Crystal; Space group; Method; Result
PRhRu; F-43m, no. 216; r²SCAN; "small-sphere absorption in water over the 400–700 nm range 24 μm²/μm³; small-sphere absorption in water over the 700–1350 nm range 4.5 μm²/μm³"
Cu6ScSi2; P4/mmm, no. 123; r²SCAN; "real dielectric function ε_1(633 nm) -7.1; Im(ε) at 633 nm 11"